Simulation summary

Au on S's site in free-standing monolayer 2H-WS2 | r²SCAN+rVV10 + spin-orbit coupling (remark: such values missed their lab check) | transition level above valence band (+1/0): 0.58 eV | transition level below conduction band (+1/0): 1.13 eV | transition level relative to the vacuum level (+1/0): -5.14 eV | transition level above valence band (0/-1): 1.63 eV | transition level below conduction band (0/-1): 0.08 eV | transition level relative to the vacuum level (0/-1): -4.09 eV
ZrO2 [P4_2/nmc, no. 137], Na at an interstitial site | HSE06 (remark: a lower state may be missing; the host's gap may be too narrow; this method missed its lab check) | transition level above valence band (+1/0): 5.51 eV | transition level below conduction band (+1/0): 0.22 eV
alpha-Si3N4, Ir-for-Si substitution, at the 6c position, 4 × N at ⟨d⟩ = 1.74 Å | G₀W₀@r²SCAN + r²SCAN relaxation energies (remark: not converged with the cell's size; spin-orbit coupling matters here, and is left out; less sure for a partly filled d or f shell; a charge may not be stable; the carriers may be the host's own; the host's gap may be too narrow; not checked against measurements) | transition level above valence band (+2/+1): -0.12 eV
Pb2ZrTiO6 [R3m, no. 160], Ni at an interstitial site | DD-RSH-CAM (remark: a lower state may be missing; less sure for a partly filled d or f shell; a charge may not be stable; this method missed its lab check) | transition level above valence band (+4/+3): 0.43 eV | transition level below conduction band (+4/+3): 3.96 eV | transition level above valence band (+3/+2): 0.44 eV | transition level below conduction band (+3/+2): 3.94 eV
monoclinic HfO2 [P2_1/c, no. 14], complex formed by a Si-for-Hf substitution and Cu at an interstitial site, charge-state-specific ground-state geometry | HSE06 (remark: not checked against measurements) | transition level above valence band (+2/+1): 2.58 eV | pressure coefficient of the transition level's height above the valence band (+2/+1): -7 meV/GPa | pressure coefficient of the transition level's depth below the conduction band (+2/+1): 7 meV/GPa
wurtzite GaN, N antisite on the Ga site, μ_tot(q = 0) = 0 μB, μ_tot(q = -1) = 1 μB, q = 0 in a metastable atomic configuration | HSE06 | transition level above valence band (0/-1): 2.15 eV | transition level below conduction band (0/-1): 1.06 eV
beta-Ga2O3 [C2/m], Li on Ga's site, on the Ga site with 4 O neighbours at a mean 1.84 Å, net spin 1 μB at charge -1 and 0 μB at charge -2, in a metastable form at charge -2 | HSE06 | transition level above valence band (-1/-2): 1.79 eV | transition level below conduction band (-1/-2): 2.42 eV
InGaZnO4 [P2/m, no. 10], S-for-O substitution, cation-ordered structure, O site coordinated by 2 Ga + 2 Zn, average distance 1.99 Å, total magnetic moment 1 μB for q = +3 and 0 μB for q = +2, metastable configuration for q = +3 | HISS (remark: one charge is never the lowest (negative U); an unsure charge correction; this method missed its lab check) | transition level above valence band (+3/+2): 0.52 eV | transition level below conduction band (+3/+2): 3.52 eV
free-standing 2H-MoTe2 monolayer with an adsorbed K atom | rev-vdW-DF2 (remark: a carrier spreads over the cell; such values missed their lab check) | transition level above valence band (0/-1): 1.46 eV | transition level below conduction band (0/-1): -0.35 eV | transition level relative to the vacuum level (0/-1): -3.62 eV
A-La2O3, Y-for-La substitution, spin magnetic moments of 0 and 1 μB in charge states 0 and -1, respectively | r²SCAN (remark: one charge would lose its carrier to a band; the host itself traps this carrier about as well; this method missed its lab check) | transition level above valence band (0/-1): 4.33 eV | transition level below conduction band (0/-1): -0.10 eV
3C-SiC [F-43m], Al on C's site | r²SCAN with HSE06 band edges (remark: an unsure finite-size correction; this method missed its lab check) | transition level above valence band (+4/+3): 0.39 eV | transition level below conduction band (+4/+3): 1.84 eV
an extra Ir atom in amorphous Si3N4, mean over cells' lowest sites | r²SCAN (remark: not checked against measurements; a learned potential made the glass; the guest binds to a flaw of the glass in some cells) | transition level above valence band (+2/+1): 0.17 eV | transition level above valence band (+1/-1): 1.17 eV
alpha-SnO [P4/nmm, no. 129], Na at an interstitial site | DD-RSH-CAM + a hydrogenic model with r²SCAN's band mass (remark: an unsure finite-size correction; a lower state may be missing; the host's gap may be too wide; this method missed its lab check) | transition level above valence band (+1/0): 0.49 eV | transition level below conduction band (+1/0): 0.01 eV
an extra Ge atom in hydrogenated amorphous silicon nitride (SiN:H) with 20% H, mean over cells' lowest sites | r²SCAN+rVV10 on r²SCAN geometries (remark: not checked against measurements; the glass is a bond-switching model; the guest binds to a flaw of the glass in some cells) | transition level above valence band (+2/0): 1.21 eV
N on O's site in amorphous In-Ga oxide (In:Ga = 3:1), at an O site originally bonded to In at 2.15 Å, In at 2.16 Å, In at 2.17 Å, In at 2.21 Å | HSE06 (remark: a learned potential made the glass; not checked against measurements, and a related check on crystals missed; one site in one model; includes a lasting rearrangement of the glass) | transition level above valence band (+1/-1): 1.15 eV
rutile SnO2 [P42/mnm], F on O's site | HSE06 + a hydrogenic model with r²SCAN's band mass (remark: the host's gap may be too narrow; this method missed its lab check) | transition level above valence band (+1/0): 2.84 eV | transition level below conduction band (+1/0): 0.03 eV
HfZrO4 [Cmmm], interstitial Ta | G₀W₀@r²SCAN + r²SCAN relaxation energies (remark: a lower state may be missing; spin-orbit coupling matters here, and is left out; less sure for a partly filled d or f shell; the host's gap may be too narrow; not converged with the cell's size; not checked against measurements) | transition level above valence band (0/-1): 4.64 eV
Pt on Mo's site beside an adatom of H in free-standing monolayer 2H-MoS2 | HSE06 (remark: such values missed their lab check) | transition level above valence band (0/-1): 1.59 eV | transition level below conduction band (0/-1): 0.64 eV | transition level relative to the vacuum level (0/-1): -4.79 eV
Ag on Se's site in free-standing monolayer 2H-MoSe2 | dielectric-dependent range-separated hybrid r²SCAN (remark: such values missed their lab check) | transition level above valence band (+1/0): 0.89 eV | transition level below conduction band (+1/0): 1.54 eV | transition level relative to the vacuum level (+1/0): -5.09 eV | transition level above valence band (0/-1): 1.74 eV | transition level below conduction band (0/-1): 0.69 eV | transition level relative to the vacuum level (0/-1): -4.24 eV
zinc blende ZnSe, Y-for-Zn substitution | DD-RSH-CAM + a hydrogenic model with r²SCAN's band mass (remark: this method missed its lab check) | transition level above valence band (+1/0): 3.06 eV | transition level below conduction band (+1/0): 0.02 eV
diamond cubic Si [Fd-3m, no. 227], substitutional Rh dopant | G₀W₀@r²SCAN + r²SCAN relaxation energies (remark: less sure for a partly filled d or f shell; not converged with the cell's size; not checked against measurements) | transition level above valence band (+1/0): 0.64 eV; vs experiment: Si (Fd-3m): defect level below the conduction band 0.58 eV (for Rh, donor, substitutional, DLTS)
substitutional Co on the W site next to Se vacancy in freestanding 2H-WSe2 monolayer | dielectric-dependent range-separated hybrid r²SCAN (remark: such values missed their lab check) | transition level above valence band (+1/0): 0.57 eV | transition level below conduction band (+1/0): 2.00 eV | transition level relative to the vacuum level (+1/0): -5.19 eV | transition level above valence band (0/-1): 1.54 eV | transition level below conduction band (0/-1): 1.04 eV | transition level relative to the vacuum level (0/-1): -4.23 eV
B-Ta2O5, Bi-for-Ta substitution | DD-RSH-CAM (remark: spin-orbit coupling matters here, and is left out; the carriers may be the host's own; a charge may not be stable) | transition level above valence band (+2/+1): 0.80 eV | transition level below conduction band (+2/+1): 4.85 eV
B1 MgO, complex formed by a F-for-O substitution and a N-for-O substitution, charge-state-specific ground-state geometry | DD-r²SCAN (remark: not checked against measurements) | transition level above valence band (+1/0): 3.25 eV | pressure coefficient of the transition level's height above the valence band (+1/0): 2 meV/GPa | pressure coefficient of the transition level's depth below the conduction band (+1/0): 63 meV/GPa